r2SCAN+D3(BJ) gives a neutral H vacancy in LiOH in P4/nmm (24-atom cell) a total magnetic moment per cell of 1 μB and a largest atomic spin magnetic moment of 0.804 μB.

optB88-vdW predicts that Mn_Sn in 2H-tin disulfide in P3̄m1 (1 of 9 replaced) has a total magnetic moment per cell of 2.998 μB and a largest atomic spin magnetic moment of 2.895 μB.

rVV10 predicts that Mn substituting for Fe (site 1 of 2) in FeCl3 in P1 (1 in 8) has a total magnetic moment per cell of 1 μB and a largest atomic spin magnetic moment of 3.585 μB.

GGA-PBEsol gives a neutral V vacancy (next to 5 Al, 4 Co and 5 V) in V2CoAl in I4/mmm (32-atom cell) (remark: doubtful) a total magnetic moment per cell of 2.662 μB.

GGA-PBEsol gives v_Al⁰ (4-fold site) in InAl₂B₃N₆ in Cm (36 atoms per supercell) (remark: doubtful: the moment doesn't fit the electron count, so bands are partly filled on this k-mesh) a total magnetic moment per cell of 1.754 μB and a largest atomic spin magnetic moment of 0.284 μB.

MVS predicts that Ag_Ge in zinc metagermanate ilmenite (1 of 8 replaced) has a total magnetic moment per cell of 0.998 μB and a largest atomic spin magnetic moment of 0.360 μB.

PBEsol+SOC gives Fe_Si in tribarium silicate (Ba₃SiO₅) in I4/mcm (1 of 4 replaced) a total magnetic moment per cell of 3.994 μB, a largest atomic spin magnetic moment of 2.905 μB and a maximum absolute local orbital moment of 0.126 μB.

vdW-DF2 gives v_As⁰ in Ba₂GaAsO in P1̄ (30 atoms per supercell) (remark: doubtful: the moment doesn't fit the electron count, so bands are partly filled on this k-mesh) a total magnetic moment per cell of 0.895 μB and a largest atomic spin magnetic moment of 0.050 μB.

r²SCAN gives Bi_Te (site 1 of 2) in CsLaTe₂ in R3m (1 of 14 replaced) a total magnetic moment per cell of 1 μB and a largest atomic spin magnetic moment of 0.482 μB.

r2SCAN+D3(BJ) predicts that v_S⁰ in a sheet of Hf₂TiS₆ (36 atoms per supercell) has a total magnetic moment per cell of 2 μB and a largest atomic spin magnetic moment of 0.634 μB.

GGA-PBEsol predicts that Ag_Mg in ordered Mg₀.₂₅Cd₀.₇₅Po in I4̄2m (1 of 4 replaced) (remark: doubtful) has a total magnetic moment per cell of 0.418 μB and a largest atomic spin magnetic moment of 0.035 μB.

GGA-PBEsol predicts that Ir_Co (next to 9 Co and 3 Mo) in MoCo₅ in P6̄2m (1 of 30 replaced) (remark: doubtful: two programs disagree under PBEsol) has a total magnetic moment per cell of 22.64 μB.

GGA-PBEsol gives Ga substituting for Ca in CaAl2O4 in P21/m (1 in 4) a total magnetic moment per cell of 1 μB.

v2-sregTM predicts that Au_Cu in CeCu₂In in Fm3̄m (1 of 16 replaced) (remark: doubtful) has a total magnetic moment per cell of 6.03 μB and a largest atomic spin magnetic moment of 0.679 μB.

r2SCAN+rVV10 gives B substituting for Ni in Ni2SiO4 in Fd-3m (1 in 8) a total magnetic moment per cell of 13 μB and a largest atomic spin magnetic moment of 1.656 μB.

r²SCAN predicts that Se_Cl in CrFCl₂ in Immm (1 of 16 replaced) has a total magnetic moment per cell of 1 μB and a largest atomic spin magnetic moment of 2.526 μB.

r2SCAN+rVV10 predicts that Mn substituting for Ge (site 1 of 2) in Ge in P43212 (1 in 48) has a total magnetic moment per cell of 3 μB and a largest atomic spin magnetic moment of 3.833 μB.

GGA-PBEsol predicts that Liᵢ⁰ in lithium arsenide (Li₃As) in P6₃/mmc (24 atoms per supercell) (remark: doubtful) has a total magnetic moment per cell of 0.259 μB and a largest atomic spin magnetic moment of 0.005 μB.

rVV10 gives Te_Br⁰ in Sr₂TeBr₂ in R3̄m (35 atoms per supercell) a total magnetic moment per cell of 1 μB and a largest atomic spin magnetic moment of 0.542 μB.

r2SCAN+rVV10 predicts that a neutral Br vacancy (site 2 of 2) in Ga2PbBr6 in R3 (36-atom cell) has a total magnetic moment per cell of 1 μB and a largest atomic spin magnetic moment of 0.203 μB.

r2SCAN+rVV10 gives v_F⁰ (site 1 of 2) in LiH₂AsOF₆ in Imma (44 atoms per supercell) a total magnetic moment per cell of 1 μB.

GGA-PBEsol gives v_O⁰ (next to 1 Ge) in Ba₂FeGe₂O₇ in P4̄2₁m (48 atoms per supercell) a total magnetic moment per cell of 16 μB and a largest atomic spin magnetic moment of 3.309 μB.

LDA predicts that a neutral Cd vacancy (site 3 of 3) in MgCd5Te6 in R3 (24-atom cell) (remark: doubtful: the moment doesn't fit the electron count, so bands are partly filled on this k-mesh) has a total magnetic moment per cell of 1.407 μB and a largest atomic spin magnetic moment of 0.293 μB.

HSE06+D3(BJ) gives v_C⁰ in Y₂CI₂ in R3̄m (35 atoms per supercell) (remark: doubtful) a total magnetic moment per cell of 0.500 μB and a largest atomic spin magnetic moment of 0.020 μB.